Calculated properties

- amorphous indium-gallium oxide (1:2 In:Ga), O atom (bonded to 2 In and 1 Ga; 3.88 Å from the defect) at an O vacancy holding one H (charge -1; as H on metal; the missing O was bonded to 3 Ga; nearest metals Ga at 1.6 Å, In at 2.2 Å, Ga at 2.3 Å, Ga at 2.9 Å and Ga at 3.4 Å): HSE06 on r²SCAN geometries (remark: such values missed their lab check; a learned potential made the glass; metals trap two of the electrons, and in HSE06 such forms are almost never as stable as charge +1) quadrupole coupling C_Q of ¹⁷O 6.19 MHz
- amorphous indium-gallium oxide (1:5 In:Ga), Ga atom (bonded to 5 O; 3.45 Å from the defect) at an O vacancy (charge +2; the missing O was bonded to 3 Ga; nearest metals Ga at 2.1 Å, Ga at 2.5 Å, Ga at 2.8 Å, Ga at 3.1 Å and Ga at 3.2 Å): r²SCAN (remark: such values missed their lab check; a learned potential made the glass) quadrupole coupling C_Q of ⁷¹Ga 24.9 MHz, field-gradient asymmetry η 0.16
- hydroxylated α-Al2O3(1-102), with 4.1 terminal OH and 4.1 bridging OH per nm², after replacing 8.2 OH per nm² by Cl, reaction OH(surface) + 1/2 Cl2(g) → Cl(surface) + 1/2 O2(g) + 1/2 H2(g), 1.22 nm² cell: rev-vdW-DF2//r²SCAN+rVV10 (remark: not checked against measurements; a rebuilt layer, which a real surface needn't reach; the starting surface has a lower form) mean reaction energy (from zero up to this coverage) 1.84 eV
- exchange reaction WOF4(g) + BCl3(g) → WOClF3(g) + BCl2F(g): PBE0-D3(BJ)//ωB97X-D3(BJ) (remark: not checked against measurements) transition-state enthalpy at 298 K (relative to the separated reactants, singlet path, step 2 of 2) 20.5 kJ/mol
- pre-reaction complex for the gas-phase abstraction reaction Al(C2H5)3 + H → Al(C2H4)(C2H5)2 + H2, doublet: r²SCAN-D4//ωB97X-D3(BJ) (remark: not checked against measurements) enthalpy at 298 K relative to the separated reactants -89.3 kJ/mol
- wurtzite gallium(III) nitride, In atom occupying a Ga lattice site next to a Ga vacancy, charge -1, spin 1, about Cs symmetry, nucleus: Ga with 4 N at 1.85 to 1.98 Å, 3.3 Å from the atom with the most spin, mean of 2 alike: HSE06 (remark: the isotropic part lacks core polarization) principal ⁶⁹Ga hyperfine value (smallest in size) -6.47 MHz, principal ⁶⁹Ga hyperfine value (middle in size) -7.16 MHz, principal ⁶⁹Ga hyperfine value (largest in size) -7.76 MHz
- amorphous indium-zinc oxide (1:5 In:Zn), Zn atom (bonded to 3 O and 1 H; to 4 O without the defect; 1.67 Å from the defect) at an O vacancy with one H 2.3 Å away (charge -1; as H on metal; the missing O was bonded to 1 In and 4 Zn; the metals nearest to the vacant site are Zn at 1.5 Å, Zn at 1.7 Å, Zn at 2.0 Å, Zn at 2.4 Å and In at 2.4 Å): HSE06 on r²SCAN geometries (remark: such values missed their lab check; a learned potential made the glass; it may ionize in a larger cell; metals trap two of the electrons, and in HSE06 such forms are almost never as stable as charge +1) quadrupole coupling C_Q of ⁶⁷Zn 20.4 MHz
- gas-phase dissociation BMe2(hfac) → BMe2 + hfac, hfac: hexafluoroacetylacetonato: ωB97M-V//ωB97X-D3(BJ) (remark: not checked against measurements) bond dissociation energy at 0 K 5.67 eV
- amorphous phase of In-Ga-Zn-O with 4:2:3 cation stoichiometry, O atom (neighbours Ga at 1.91 Å (which has 5 O), Ga at 2.13 Å (5 O), Ga at 2.23 Å (5 O), In at 2.25 Å (5 O)), defect-free, quenched sample 6, 1 eV broadening, energy scale calibrated to ZnO's measured peak: LAK with a full core hole on r²SCAN geometries (remark: such values missed their lab check; a learned potential made the glass) onset of the O K-edge absorption (where the cross-section reaches 0.25 Mb) 532.13 eV, centroid of the O K-edge absorption (over 528 to 548 eV) 538.36 eV, peak energy of the O K-edge absorption (1st of 3 peaks) 534.4 eV, peak energy of the O K-edge absorption (2nd of 3 peaks) 537.7 eV, peak energy of the O K-edge absorption (3rd of 3 peaks) 540.8 eV
- HCOOH on Ru(0001) with 0.6 p-cymene nm⁻² preadsorbed, 1.59 nm² cell, cymene: p-cymene: rev-vdW-DF2 (remark: this method missed its lab check on clean surfaces; the clean surface's cell may differ in width) change in adsorption energy from the clean surface (positive if weaker) 0.05 eV
- polar Pca2_1 Hf0.5Zr0.5O2(001) slab between the (110) faces of two tungsten electrodes shorted together, 8 cation planes thick, ordered alloy, bcc W strained to fit the film, abrupt single-domain model, polarization counted from cubic fluorite, with Al in place of all the outermost cations and 1/2 O removed for each outermost cation at its top interface, at the bottom electrode: LDA on r²SCAN+rVV10 geometries (remark: the same calculation in r2SCAN+rVV10 missed its lab check; includes any change in the interface's bonding) change in the electron barrier on polarization switching (pointing away from the electrode minus toward it) -0.48 eV
- isolated Mn atom adsorbed on 1L-WSe2 at +3% biaxial strain: r²SCAN+rVV10 (remark: may depend on the cell and k-mesh) distance to the nearest Se atom (at the easiest hop's saddle) 2.63 Å, height above the clean surface's outermost atom (at the easiest hop's saddle) 1.94 Å, Bader charge (at the easiest hop's saddle) 0.69 e, magnitude of its Hirshfeld spin moment (at the easiest hop's saddle) 5.47 μB
- one hydrogen atom introduced into the amorphous Ti42C17N41 structure, in one cell, at the most stable site, with nearby atoms C 1.10, N 2.11, N 2.48 Å away: r²SCAN (remark: a learned potential made the glass) vibrational frequency of H in the fixed host (lowest of three modes) 744 cm⁻¹, vibrational frequency of H in the fixed host (middle of three modes) 1177 cm⁻¹, vibrational frequency of H in the fixed host (highest of three modes) 2829 cm⁻¹
- single Cl-for-O substitution in an amorphous oxide with cation composition In:Ga:Zn = 1:2:1, at an O site originally bonded to Ga at 1.84 Å, Ga at 1.87 Å, Zn at 2.33 Å: DD-PBE0 (remark: a learned potential made the glass; not checked against measurements; one site in one model) Fermi level, counted upwards from the conduction band minimum, at which the ion takes two electrons and parts into a neutral O vacancy and a distant ion (charge +1) 0.30 eV
- amorphous Ta2O5 with 4.7 OH per nm², N atom (in C4H12HfN2; bonded to 2 C and Hf; one of 2 alike) of the adsorbed product of the step O-H* + O-Hf(NMe2)3* → (O)2Hf(NMe2)2* + HNMe2 (earlier: Hf(NMe2)4 binds at O-H and loses NMe2 as HNMe2), coverage 0.79 per nm²: r²SCAN ΔSCF on r²SCAN+rVV10 geometries (remark: its lab check passed, but had no case like this; one small patch, and a learned potential made the glass; the surface is metastable, as it has a lower form; the product may have lower forms) core-level N 1s binding energy (from the vacuum level of the adsorbate-free surface, calibrated to one measured line) 402.60 eV
- planar-constrained hexagonal h-AlN with 12.5% of the cations replaced by Li and 12.5% by P, stress-free, one quasi-random Al36Li6P6N48 cell: r²SCAN (remark: not checked against measurements) lattice constant a 3.290 Å, lattice constant c 4.110 Å